the reaction SiI3CH3* → SiI2CH3* + I* on Si-terminated ZrSi2(021) (axes c < a < b)
functional: harmonic transition-state theory on RPBE//rev-vdW-DF2
log10 of the backward rate constant in site⁻¹ s⁻¹ at 300 °C and unit coverages: -1.2
log10 of the reaction probability per incident gas molecule at 300 °C: -10.0

amorphous SiO2 after drying, with 1.4 free OH/nm² and exposed, strained Si centers, Hf atom (in C11H13Hf; bonded to 11 C, and to O of the surface) of reacted HfCp2Me2 (split into C11H13Hf (on O) and CH3 (on Si)), surface concentration Γ = 0.69 nm⁻²
functional: r2SCAN ΔSCF on r2SCAN+rVV10 geometries
remark: its lab check passed, but had no case like this; one small patch, and a learned potential made the glass; the surface is metastable, as it has a lower form; its calibration, in a metal, may not carry over; other products may be lower; less sure for a transition metal in a compound
Hf 4f7/2 core-level binding energy (CLBE, from the surface's pre-adsorption vacuum level, aligned to one measured peak): 21.38 eV

the reaction ScHI2* + H* → ScI2* + H2* on Al/Sc-terminated Al3Sc(111)
functional: r2SCAN+rVV10//rev-vdW-DF2
remark: the same calculation in rev-vdW-DF2 missed its lab check; the saddle is only one stage's, and another may be higher; DFT didn't follow the whole path
activation energy Ea (reference: reactants adsorbed separately): 0.87 eV

a-InGaZnO4 (cooling rate 270 K/ps), O atom (bonded to 2 In, 1 Ga and 1 Zn; 3.72 Å from the defect) at interstitial H (charge +1; as a hydroxyl; nearest metals Zn at 2.4 Å, Zn at 2.6 Å, In at 2.7 Å, Ga at 3.0 Å and In at 3.0 Å)
functional: LAK on r2SCAN geometries
remark: such values missed their lab check; a learned potential made the glass; includes a lasting rearrangement of the glass
¹⁷O quadrupolar coupling constant C_Q: 1.79 MHz

am-HfO2 with a surface OH concentration of 6.7 per nm², Cl atom (bonded to Hf of the surface) of reacted Si(nPr)Cl3 (split into C3H7Cl2Si (on O) and Cl (on Hf)), surface concentration Γ = 0.84 nm⁻²
functional: r2SCAN ΔSCF on r2SCAN+rVV10 geometries
remark: its lab check passed, but had no case like this; one small patch, and a learned potential made the glass; other products may be lower
Cl 2p3/2 core-level binding energy (CLBE, from the surface's pre-adsorption vacuum level, aligned to one measured peak): 202.77 eV

isolated slab with 5 metal-atom layers built from bulk non-polar Pbcn Hf0.5Zr0.5O2 in the (011) orientation, indices defined for lattice constants 4.9, 5.7, 5.2 Å, hafnium and zirconium occupying alternate planes, nothing adsorbed
functional: LDA on r2SCAN+rVV10 geometries
remark: not checked against measurements; it may have no barrier to the lower form; only metastable
surface energy γ (mean of both faces): 1.90 J m-2
total energy relative to the bulk m-phase (P21/c): 1099.6 meV per cation
magnitude of the vacuum-level step across the film: 0.27 eV

(0001) face of beta-Si3N4 carrying 6.0 NH2 sites and 6.0 NH sites per nm², band of the N-H stretch of NH bonded to two Si (the higher in wavenumber of 2 such; one mode per cell) at the reacting site after the step N-H* + Hf(OMe)4 → N-Hf(OMe)3* + MeOH, 1.5 nm² supercell
functional: DFT-PBEsol
remark: not checked against measurements; the product may have lower forms
IIR per cell (E ⊥ surface): 4.2 km/mol

H3PO4-assisted Si(NH2)2F-N(SiH3)2 + H2O reaction (aqueous Si–N cleavage, silicon nitride cluster model), 3 extra explicit H2O, [etchant] = 1 M, associative pathway
functional: LC-ωPBE-D3(BJ)/SMD//B3LYP-D4
remark: this method missed its lab check; the change with temperature is unreliable; ωB97M-V's Si-N barriers are far below those from measured etch rates
lg(k/s⁻¹) per bond from Eyring theory at 80 °C and c(etchant) = 1 mol/L: 7.7
lg(k/s⁻¹) per bond from Eyring theory at 160 °C and c(etchant) = 1 mol/L: 6.8

gaseous Mg(OSiMe3), name: (trimethylsiloxo)magnesium
functional: ωB97M-V//ωB97X-D3(BJ)
remark: not checked against measurements
adiabatic ionization energy (AIE) including structural rearrangement of the cation: 6.94 eV

gaseous As(NH2)2, name: diamidoarsenic
functional: ωB97X-D3(BJ)
zero-point energy EZP: 1.410 eV
ω_min (harmonic): 192 cm⁻¹
highest harmonic vibrational frequency: 3657 cm⁻¹

wurtzite gallium mononitride (P63mc), Ge incorporated on the Ga sublattice neighboring a vacancy on the N sublattice, most stable geometry for each charge state
functional: DD-r2SCAN
remark: the pair may not be bound; not checked against measurements
relaxation volume (charge state +2, electron reservoir at the VBM): 1.3 Å³
Ω_rel for q = +2 with EF at the conduction-band minimum: 13.3 Å³
linear strain dependence of the formation energy under in-plane biaxial tension on (001), defect charge +2, Fermi level pinned at the valence band edge: -70 meV/%
dE_f/dε for uniaxial stress ∥ [100] (ε > 0 in tension, q = +2, EF = E_VBM, min. over orientations): -32 meV/%
max. dE_f/dε over orientations (uniaxial stress ∥ [100], tensile ε > 0, q = +2, EF = E_VBM): -19 meV/%

Cl substituting for Ti at the coincidence interface of C54 TiSi2(001) with Ti-terminated TiN(111), one solute per 1.38 nm² of interface, 7:19 surface-cell match, rotation angle 4.2°, TiN under -3.1% and -3.6% in-plane strain, a shortest, c longest
functional: DFT-r2SCAN
remark: this method missed its lab check; an idealized interface, with no sites tried inside the TiN; the host has moments that may be an artifact; the interface was relaxed in a higher electronic state; the conductor would break within itself first
solute-induced change in the work of separation per solute atom in the Rice-Wang model, solute on the TiSi2 side after fracture (negative = embrittling): -3.08 eV
change in ideal work of separation per unit area on solute segregation, solute remaining on the TiSi2 surface: -0.36 J m-2

N/Mo(110) with 10.7 N atoms nm⁻² adsorbed on the originally clean surface, surface unit cell of 0.84 nm²
functional: r2SCAN+rVV10
remark: a rebuilt layer, which a real surface needn't reach; from a provisional projection
pre-modification mean ICOHP of intact back bonds to Mo for lifted surface Mo coordinated by 3 added N: -2.23 eV
ICOHP averaged over the remaining back bonds to Mo after the modification step, for a lifted surface Mo bonded to 3 of the added N atoms: -1.35 eV

RhBr(CO)⁺ → Br⁺ + Rh(CO) in the gas phase
functional: ωB97M-V//ωB97X-D3(BJ)
remark: not checked against measurements
energy change on dissociation at 0 K: 5.47 eV

O3 adsorbed on bare α-Al2O3(0001), coverage 0.73 per nm², intact
functional: r2SCAN+rVV10
ΔE_ads (negative means binding): -1.19 eV

the gas-phase dissociative ionization e⁻ + Mo(CO)2(PF3) → Mo(CO)2⁺ + PF3 + 2 e⁻
functional: B2GP-PLYP-D3(BJ)//ωB97X-D3(BJ)
remark: not checked against measurements
minimum energy thermochemically required for the reaction at 0 K: 9.81 eV